{"compound": "monoclinic HfO2", "space_group": "P21/c", "system": "C on O's site next to Ti on Hf's site, charge -2, on the O site with 4 Hf at 2.14 to 2.25 Å, atom: Ti with 1 C at 1.91 Å and 6 O at 2.00 to 2.44 Å, part of the defect", "method": "r2SCAN meta-GGA", "ground-state q_Bader(Ti) [e]": 2.09}